Q: What does r²SCAN give for a neutral Si vacancy in YAuSi (space group P6_3mc) (24-atom cell)?
A: The density of states within about 0.4 eV of the Fermi level is 0.423 states/eV per atom.

Q: What does r²SCAN give for a neutral Al vacancy in ZrRuAl (space group P31m) (27-atom cell)?
A: The density of states within about 0.4 eV of the Fermi level is 0.638 states/eV per atom.

Q: What does HSE give for Ag substituting for Ir in TiIrAu (space group C2/m) (1 in 12)?
A: The density of states within about 0.4 eV of the Fermi level is 0.348 states/eV per atom.

Q: What does OFR2 give for a neutral Cu vacancy in TiCuAl2 (space group P1) (36-atom cell)?
A: The density of states within about 0.4 eV of the Fermi level is 0.674 states/eV per atom.

Task: estimate the GGA-PBEsol result for S on the O site (next to 4 Eu) in europium hafnate pyrochlore (1 in 28).
Answer: density of states within about 0.4 eV of the Fermi level 0.791 states/eV per atom, spin polarisation near the Fermi level 99.37 %, net spin moment of the cell 48 μB and largest spin moment on one atom 6.085 μB

Task: estimate the BEEF-vdW result for Ni substituting for Co in W2IrCo (space group P4/mmm) (1 in 8).
Answer: density of states within about 0.4 eV of the Fermi level 0.584 states/eV per atom

Task: estimate the r²SCAN result for a neutral Ga vacancy (site 2 of 2) in MgRh4ZnGa2 (space group P4/mmm) (32-atom cell).
Answer: density of states within about 0.4 eV of the Fermi level 0.430 states/eV per atom

Task: estimate the r2SCAN+rVV10 result for TiCr2Te2S4 (space group Cm).
Answer: density of states within about 0.4 eV of the Fermi level 0.384 states/eV per atom, spin polarisation near the Fermi level 48.04 % and largest spin moment on one atom 2.946 μB

Q: What does r2SCAN+SOC give for neutral antisite Sr on the Ti sublattice in Sr3TaTi2O9 (space group P-3m1) (45-atom cell)?
A: The density of states within about 0.4 eV of the Fermi level is 0.146 states/eV per atom.

Task: estimate the r²SCAN result for Mn3Fe4 (space group R3m) (remark: not the ground state; doubtful: the cells may be in different spin or electronic states, so their differences needn't come from the stated change).
Answer: density of states within about 0.4 eV of the Fermi level 0.892 states/eV per atom, spin polarisation near the Fermi level -51.38 % and largest spin moment on one atom 3.540 μB

Task: estimate the r2SCAN+rVV10 result for Bi on the Se site in NbW3S7Se (space group P3m1) (1 in 4).
Answer: density of states within about 0.4 eV of the Fermi level 0.135 states/eV per atom

Task: estimate the HSE result for MgNiP (space group P6_3/mmc).
Answer: density of states within about 0.4 eV of the Fermi level 0.414 states/eV per atom